Relaxed structures from a DFT study of Cr on Ga's site at the perfect screw dislocation in GaAs (F-43m)

They can include metastable forms and reference structures, such as a clean host or a free molecule. Learned potentials proposed many of the starting structures, and made any amorphous part.

The defect in the dipole's cell (As288CrGa287, charge -1, net moment 4 μB), relaxed in r2SCAN:
576
Lattice="21.2493 -19.6576 2.0034 20.655 19.6576 -2.0062 0 0 16.0337" pbc="T T T"
Ga 30.107 10.234 -0.961
As 13.844 9.348 -0.756
As 27.777 9.464 -0.75
Ga 13.839 6.895 -0.683
As 25.468 6.178 -0.563
Ga 16.159 10.18 -0.601
Ga 23.127 10.259 -0.566
As 16.158 12.632 -0.565
Ga 25.431 13.559 -0.588
As 18.512 6.122 -0.509
Ga 20.824 6.963 -0.49
As 20.813 9.418 -0.531
As 23.116 12.717 -0.505
Ga 18.465 13.476 -0.473
Ga 18.541 3.67 -0.365
As 18.443 15.927 -0.324
Ga 20.739 16.784 -0.291
Ga 40.723 0.395 0.029
As 20.663 19.233 -0.024
Ga 5.787 0.486 0.117
Ga 30.016 0.524 0.221
As 25.702 -3.658 0.374
Ga 14.122 -2.954 0.384
Ga 28.019 -2.808 0.447
As 5.686 2.926 0.39
Ga 35.903 3.588 0.502
Ga 8.001 3.701 0.621
As 11.853 -3.881 0.698
As 8.009 6.168 0.731
As 30.414 -6.926 0.821
Ga 11.811 -6.297 0.781
As 33.594 2.744 0.776
Ga 31.289 6.959 0.927
As 10.337 9.411 0.972
As 31.289 9.418 0.996
As 9.459 -6.967 1.127
Ga 10.329 6.949 1.056
Ga 32.72 -6.093 1.169
As 32.714 -3.599 1.236
As 28.941 6.255 1.225
Ga 12.666 10.195 1.193
As 12.726 2.786 1.328
Ga 28.95 3.831 1.3
Ga 26.619 10.279 1.296
As 15.018 6.093 1.368
Ga 24.306 6.995 1.449
As 17.327 9.376 1.42
As 24.299 9.452 1.422
As 26.617 12.742 1.368
Ga 14.98 13.477 1.411
Ga 7.04 -2.765 1.533
Ga 35.043 -2.822 1.548
Ga 15.03 3.635 1.516
As 21.993 6.153 1.522
Ga 17.334 6.922 1.471
Ga 19.64 10.216 1.474
As 19.629 12.669 1.525
Ga 21.937 13.514 1.524
As 4.74 -3.639 1.59
As 26.661 2.907 1.578
As 10.712 -0.566 1.662
As 19.711 2.849 1.675
Ga 22.015 3.697 1.661
As 21.903 15.966 1.684
As 34.97 -0.368 1.874
Ga 12.945 0.371 1.917
Ga 26.617 0.437 1.892
As 17.502 -0.453 2.02
As 24.345 -0.396 1.976
Ga 2.282 0.438 2.01
Ga 19.796 0.402 1.962
As 6.957 -0.33 2.1
Ga 37.271 0.376 2.057
As 19.998 -16.812 2.311
Ga 22.299 -15.956 2.317
As 22.199 -3.692 2.281
Ga 17.571 -2.904 2.273
Ga 24.502 -2.836 2.313
As 19.921 -6.99 2.443
Ga 22.232 -6.145 2.442
As 15.27 -3.751 2.405
As 37.176 2.822 2.422
Ga 4.529 3.732 2.412
As 22.28 -13.501 2.453
Ga 17.611 -12.753 2.509
Ga 24.591 -12.661 2.52
As 24.592 -10.203 2.546
Ga 19.928 -9.448 2.497
Ga 15.279 -6.206 2.544
As 15.298 -13.593 2.62
As 17.615 -10.29 2.553
As 26.914 -6.9 2.595
As 29.276 -3.617 2.588
Ga 10.612 -2.912 2.617
Ga 26.906 -9.355 2.673
As 9.174 3.016 2.723
Ga 12.965 -9.476 2.773
As 12.969 -7.025 2.782
Ga 29.246 -6.084 2.767
Ga 30.063 0.606 2.843
Ga 32.465 3.708 2.795
As 32.462 6.156 2.888
Ga 9.075 0.611 3.07
As 11.522 6.113 3.13
Ga 30.112 10.252 3.053
As 33.919 -7.009 3.171
Ga 8.29 -6.098 3.195
Ga 11.523 3.646 3.226
Ga 31.586 -2.888 3.314
As 30.128 3.011 3.254
Ga 13.841 6.925 3.326
Ga 27.783 7.013 3.281
As 13.831 9.386 3.251
As 27.783 9.469 3.276
As 8.315 -3.626 3.367
As 25.468 6.188 3.449
Ga 16.152 10.197 3.4
Ga 23.125 10.251 3.442
As 16.144 12.654 3.429
Ga 25.429 13.549 3.412
As 36.218 -3.724 3.534
As 18.506 6.109 3.497
Ga 20.819 6.954 3.516
As 20.811 9.41 3.476
As 23.116 12.707 3.501
Ga 18.458 13.483 3.535
As 16.217 2.811 3.58
Ga 18.53 3.654 3.644
Ga 25.488 3.732 3.563
Ga 38.525 -2.902 3.698
Ga 3.545 -2.833 3.654
As 23.183 2.888 3.684
As 18.431 15.936 3.686
Ga 20.731 16.79 3.722
As 27.936 -0.323 3.864
As 38.497 -0.454 3.986
As 3.387 -0.393 3.998
As 20.958 -0.424 3.991
Ga 16.264 0.372 3.963
Ga 23.235 0.438 3.958
Ga 33.952 0.386 4.024
Ga 40.772 0.404 4.024
As 20.653 19.238 4.014
As 13.936 -0.481 4.069
Ga 5.653 0.441 4.08
As 23.477 -16.77 4.296
Ga 18.821 -15.992 4.348
As 18.738 -3.726 4.291
Ga 21.038 -2.873 4.256
As 31.702 -0.55 4.271
Ga 18.762 -6.18 4.441
As 25.698 -3.634 4.378
Ga 14.078 -2.926 4.391
Ga 28.002 -2.758 4.423
As 5.707 2.909 4.4
As 18.802 -13.536 4.489
As 25.76 -13.472 4.53
Ga 21.111 -12.695 4.466
As 21.106 -10.238 4.503
Ga 23.42 -9.396 4.534
As 16.454 -7.019 4.534
As 23.413 -6.939 4.471
Ga 35.978 3.633 4.485
Ga 16.457 -9.474 4.574
Ga 25.73 -6.093 4.554
Ga 14.141 -12.753 4.667
Ga 28.073 -12.65 4.697
As 14.146 -10.301 4.729
As 28.077 -10.198 4.7
As 11.745 -3.66 4.684
As 33.671 2.797 4.675
Ga 7.994 3.835 4.681
As 30.414 -6.961 4.836
Ga 11.759 -6.145 4.782
As 7.986 6.257 4.755
Ga 30.403 -9.414 4.925
Ga 31.276 6.965 4.942
As 10.339 9.415 4.983
As 31.283 9.421 5.01
As 9.45 -6.941 5.145
Ga 10.332 6.959 5.064
Ga 32.768 -6.283 5.177
As 32.812 -3.869 5.243
As 28.959 6.166 5.244
Ga 12.666 10.187 5.239
Ga 28.956 3.695 5.34
Ga 26.606 10.29 5.305
As 12.718 2.736 5.366
As 15.011 6.075 5.37
As 17.325 9.371 5.415
As 24.294 9.448 5.433
As 26.601 12.742 5.381
Ga 14.985 13.447 5.436
Ga 7.061 -2.808 5.508
Ga 15.026 3.61 5.531
As 21.987 6.155 5.531
Ga 17.329 6.914 5.475
Ga 24.3 6.991 5.46
Ga 19.64 10.213 5.478
As 19.633 12.67 5.526
Ga 21.945 13.516 5.529
As 4.748 -3.655 5.589
Ga 35.083 -2.941 5.567
As 26.639 2.923 5.584
Ga 9.038 0.557 5.676
As 19.71 2.849 5.682
Ga 22.014 3.701 5.666
As 21.916 15.972 5.685
Ga 26.742 0.48 5.838
As 35.143 -0.495 5.935
Ga 19.779 0.4 5.941
As 17.497 -0.46 5.968
As 6.831 -0.387 6.031
As 24.435 -0.379 5.973
Ga 37.386 0.375 6.037
Ga 12.85 0.33 6.132
Ga 2.286 0.439 6.063
As 20.01 -16.806 6.313
Ga 22.308 -15.958 6.322
As 22.21 -3.682 6.296
Ga 17.561 -2.908 6.268
Ga 24.514 -2.822 6.327
As 15.262 -3.759 6.386
As 37.194 2.81 6.415
Ga 4.528 3.73 6.396
As 22.286 -13.503 6.459
Ga 17.627 -12.733 6.518
Ga 24.596 -12.661 6.53
Ga 19.936 -9.437 6.509
As 19.928 -6.981 6.457
Ga 15.277 -6.213 6.54
Ga 22.24 -6.137 6.453
As 15.315 -13.564 6.634
As 17.623 -10.275 6.567
As 24.589 -10.207 6.554
As 26.901 -6.926 6.598
As 29.226 -3.649 6.565
Ga 12.96 -9.477 6.75
Ga 26.907 -9.382 6.676
As 12.959 -7.022 6.73
As 9.167 2.871 6.656
Ga 29.223 -6.105 6.765
Ga 10.61 -3.013 6.831
Ga 32.442 3.638 6.806
As 31.651 -0.577 6.874
As 32.457 6.108 6.875
Ga 31.567 -3.004 7.126
As 10.695 -0.587 7.086
As 11.506 6.103 7.134
Ga 30.105 10.241 7.067
As 33.916 -7.021 7.247
Ga 8.269 -6.105 7.219
Ga 11.477 3.641 7.202
As 30.119 2.883 7.327
Ga 13.838 6.89 7.333
Ga 27.774 7.019 7.255
As 13.843 9.342 7.26
As 27.775 9.468 7.269
As 8.272 -3.648 7.409
Ga 16.16 10.168 7.407
As 16.161 12.617 7.435
Ga 25.431 13.558 7.43
As 18.511 6.123 7.507
As 25.466 6.18 7.455
Ga 20.823 6.962 7.527
As 20.812 9.418 7.486
Ga 23.126 10.259 7.451
As 23.117 12.716 7.513
Ga 18.466 13.471 7.54
As 36.22 -3.76 7.581
As 16.24 2.818 7.597
Ga 25.485 3.724 7.598
Ga 38.517 -2.91 7.718
Ga 3.562 -2.826 7.655
As 23.176 2.887 7.69
Ga 18.54 3.671 7.652
As 18.445 15.924 7.689
Ga 20.74 16.781 7.724
As 27.776 -0.392 7.936
Ga 33.804 0.323 7.859
Ga 23.229 0.436 7.931
As 38.455 -0.465 8.035
As 3.489 -0.383 8.018
As 20.932 -0.42 7.984
Ga 16.427 0.381 7.968
As 20.655 19.229 8.004
As 14.186 -0.503 8.057
Ga 40.732 0.398 8.055
Ga 5.789 0.484 8.137
As 23.473 -16.768 8.312
As 18.723 -3.721 8.297
Ga 21.025 -2.869 8.26
Ga 29.983 0.564 8.276
Ga 18.835 -15.993 8.356
Ga 18.751 -6.177 8.45
As 25.697 -3.657 8.389
Ga 14.123 -2.953 8.402
As 5.684 2.923 8.41
As 18.807 -13.539 8.496
As 25.762 -13.472 8.543
Ga 21.115 -12.698 8.472
As 21.106 -10.243 8.511
Ga 23.418 -9.403 8.544
As 16.44 -7.015 8.544
As 23.41 -6.948 8.481
Ga 28.013 -2.812 8.465
Ga 35.973 3.597 8.477
Ga 16.445 -9.473 8.585
Ga 25.724 -6.11 8.562
Ga 7.999 3.697 8.64
Ga 14.128 -12.749 8.675
Ga 28.069 -12.63 8.742
As 14.124 -10.283 8.737
As 28.075 -10.182 8.726
As 11.854 -3.879 8.716
As 33.665 2.726 8.653
As 8.006 6.162 8.75
As 30.403 -6.948 8.839
Ga 11.811 -6.295 8.8
Ga 30.408 -9.409 8.937
Ga 31.292 6.946 8.947
As 10.333 9.4 8.991
As 31.291 9.409 9.017
Ga 10.327 6.941 9.075
As 9.459 -6.962 9.151
Ga 32.714 -6.149 9.193
As 28.94 6.256 9.24
Ga 12.664 10.175 9.215
As 32.701 -3.671 9.267
As 12.725 2.786 9.346
Ga 28.956 3.833 9.31
Ga 26.617 10.28 9.316
As 15.016 6.093 9.386
As 17.325 9.376 9.436
As 24.297 9.453 9.44
As 26.617 12.742 9.387
Ga 14.989 13.423 9.421
Ga 15.03 3.635 9.534
As 21.992 6.154 9.54
Ga 17.333 6.922 9.488
Ga 24.305 6.996 9.467
Ga 19.638 10.215 9.49
As 19.627 12.669 9.541
Ga 21.936 13.513 9.541
As 4.742 -3.64 9.608
Ga 35.036 -2.932 9.575
Ga 7.041 -2.766 9.551
As 26.665 2.904 9.591
As 10.712 -0.565 9.68
As 19.71 2.85 9.693
Ga 22.014 3.697 9.679
As 21.902 15.965 9.701
As 34.888 -0.496 9.918
Ga 12.946 0.371 9.935
Ga 26.607 0.433 9.896
As 17.502 -0.453 10.038
As 24.337 -0.398 9.987
Ga 2.276 0.436 10.033
Ga 19.796 0.402 9.981
Ga 37.209 0.36 10.036
As 6.959 -0.331 10.12
As 20.003 -16.81 10.328
Ga 22.304 -15.956 10.337
As 22.196 -3.693 10.298
Ga 17.571 -2.905 10.291
Ga 24.499 -2.838 10.331
As 15.27 -3.752 10.423
As 37.156 2.802 10.435
Ga 4.525 3.729 10.432
As 22.279 -13.502 10.471
Ga 17.619 -12.751 10.524
Ga 24.59 -12.664 10.538
Ga 19.929 -9.448 10.515
As 19.921 -6.991 10.46
Ga 22.231 -6.146 10.459
As 15.304 -13.591 10.629
As 17.617 -10.29 10.57
As 24.589 -10.206 10.564
As 26.905 -6.909 10.612
Ga 15.279 -6.207 10.563
As 29.257 -3.637 10.6
Ga 10.612 -2.911 10.635
Ga 26.902 -9.363 10.691
As 9.173 3.015 10.741
Ga 12.965 -9.48 10.792
As 12.969 -7.028 10.8
Ga 29.235 -6.101 10.783
Ga 32.485 3.61 10.812
Ga 30.02 0.607 10.851
As 32.476 6.085 10.881
Ga 9.076 0.61 11.089
As 11.521 6.111 11.149
Ga 30.114 10.245 11.07
As 33.917 -7.036 11.198
Ga 8.289 -6.096 11.217
Ga 11.522 3.645 11.245
Ga 31.563 -2.931 11.323
As 30.124 3.002 11.266
Ga 13.84 6.922 11.347
Ga 27.784 7.009 11.299
As 13.831 9.383 11.275
As 27.783 9.465 11.293
As 8.315 -3.625 11.387
Ga 16.153 10.191 11.423
Ga 25.427 13.549 11.43
As 36.239 -3.797 11.537
As 18.504 6.111 11.516
As 25.468 6.185 11.465
Ga 20.818 6.955 11.534
As 20.809 9.411 11.493
Ga 23.123 10.251 11.46
As 16.145 12.644 11.457
As 23.114 12.707 11.518
As 16.217 2.811 11.598
Ga 25.492 3.728 11.579
Ga 18.456 13.482 11.551
Ga 38.521 -2.911 11.709
Ga 3.544 -2.834 11.671
As 23.185 2.886 11.7
Ga 18.529 3.656 11.662
As 18.427 15.935 11.703
Ga 20.726 16.789 11.738
As 27.912 -0.334 11.873
As 38.431 -0.464 11.99
As 3.387 -0.395 12.016
As 20.959 -0.425 12.008
Ga 16.264 0.372 11.981
Ga 23.238 0.436 11.976
Ga 40.724 0.393 12.035
As 20.636 19.237 12.018
As 13.936 -0.482 12.086
Ga 33.896 0.304 12.103
Ga 5.652 0.441 12.098
As 31.631 -0.593 12.221
As 23.471 -16.773 12.319
As 18.737 -3.729 12.309
Ga 21.037 -2.875 12.274
Ga 18.81 -16.01 12.366
As 25.694 -3.639 12.394
Ga 14.078 -2.927 12.409
Ga 28.001 -2.768 12.447
As 5.706 2.909 12.418
As 18.793 -13.551 12.507
As 25.755 -13.475 12.549
Ga 21.104 -12.704 12.484
As 21.101 -10.245 12.521
As 23.41 -6.944 12.488
Ga 18.76 -6.184 12.459
Ga 35.96 3.602 12.517
Ga 16.453 -9.483 12.593
Ga 23.415 -9.402 12.552
As 16.451 -7.026 12.552
Ga 25.725 -6.097 12.573
Ga 14.142 -12.775 12.683
Ga 28.069 -12.654 12.715
As 14.143 -10.318 12.745
As 28.071 -10.204 12.718
As 11.745 -3.662 12.701
As 33.666 2.735 12.724
Ga 7.994 3.836 12.699
Ga 11.759 -6.148 12.8
As 7.986 6.258 12.773
Ga 30.397 -9.422 12.943
As 30.404 -6.972 12.852
Ga 31.288 6.928 12.949
As 10.338 9.418 13.001
As 31.287 9.394 13.017
Ga 10.332 6.961 13.082
As 9.451 -6.946 13.163
Ga 32.754 -6.293 13.195
As 32.799 -3.887 13.255
As 28.962 6.158 13.259
Ga 12.664 10.195 13.26
Ga 26.605 10.288 13.321
As 12.719 2.736 13.384
Ga 28.961 3.689 13.37
As 15.012 6.075 13.39
As 17.325 9.374 13.441
As 24.293 9.447 13.449
As 26.601 12.741 13.397
Ga 35.096 -3.022 13.546
Ga 7.06 -2.807 13.525
Ga 15.027 3.611 13.549
As 21.988 6.154 13.547
Ga 17.329 6.916 13.496
Ga 24.3 6.989 13.477
Ga 19.639 10.216 13.496
As 19.631 12.672 13.544
Ga 14.985 13.45 13.466
Ga 21.942 13.518 13.546
As 4.747 -3.655 13.607
As 26.641 2.919 13.6
Ga 9.04 0.558 13.694
As 19.711 2.849 13.698
Ga 22.015 3.7 13.682
As 21.913 15.974 13.701
Ga 26.747 0.477 13.862
As 35.076 -0.645 13.983
As 17.498 -0.462 13.985
As 6.832 -0.387 14.048
As 24.438 -0.382 13.993
Ga 19.781 0.399 13.958
Ga 12.85 0.33 14.149
Ga 37.292 0.318 14.065
Ga 2.273 0.438 14.073
As 19.985 -16.817 14.339
Ga 22.289 -15.967 14.343
As 22.21 -3.685 14.314
Ga 17.561 -2.91 14.285
Ga 24.515 -2.826 14.346
As 15.262 -3.762 14.403
Ga 4.525 3.732 14.411
As 22.278 -13.51 14.478
Ga 17.616 -12.749 14.539
Ga 24.589 -12.665 14.548
Ga 19.93 -9.445 14.527
As 19.925 -6.987 14.474
Ga 22.237 -6.141 14.471
As 37.141 2.77 14.463
As 17.618 -10.287 14.585
As 24.586 -10.209 14.571
As 26.903 -6.923 14.615
Ga 15.276 -6.217 14.557
As 29.236 -3.637 14.578
As 15.305 -13.588 14.654
Ga 26.905 -9.381 14.693
As 12.959 -7.03 14.746
As 9.169 2.872 14.672
Ga 12.959 -9.487 14.765
Ga 29.225 -6.093 14.781
Ga 10.609 -3.014 14.848
As 31.674 -0.512 14.759
Ga 32.44 3.612 14.899
As 32.457 6.093 14.896
Ga 31.575 -2.921 15.113
As 10.696 -0.588 15.103
Ga 8.268 -6.106 15.234
Ga 11.478 3.644 15.22
As 11.507 6.106 15.151
As 33.913 -7.011 15.267
Ga 27.778 7.015 15.272
As 8.272 -3.648 15.425
As 30.107 2.874 15.36
As 36.215 -3.763 15.608
As 16.241 2.817 15.614
Ga 25.486 3.722 15.615
Ga 38.51 -2.911 15.737
Ga 3.56 -2.825 15.671
As 23.178 2.885 15.707
Cr 33.778 0.391 15.856
As 38.449 -0.466 16.049
As 3.486 -0.381 16.027
As 20.936 -0.421 16.002
As 27.779 -0.39 15.969
Ga 16.427 0.381 15.984
Ga 23.234 0.434 15.951
As 14.186 -0.504 16.073
As 23.469 -16.769 16.327
As 18.723 -3.722 16.314
Ga 21.026 -2.87 16.278
Ga 18.789 -16.02 16.385
As 18.791 -13.558 16.516
Ga 21.101 -12.71 16.491
As 21.101 -10.251 16.528
As 23.409 -6.951 16.498
Ga 18.75 -6.178 16.466
As 25.763 -13.469 16.559
Ga 16.443 -9.477 16.602
Ga 23.414 -9.407 16.561
As 16.439 -7.017 16.561
Ga 25.724 -6.11 16.579
Ga 14.123 -12.757 16.698
As 28.08 -10.173 16.742
Ga 28.07 -12.624 16.758
As 14.122 -10.289 16.753
Ga 30.413 -9.392 16.953
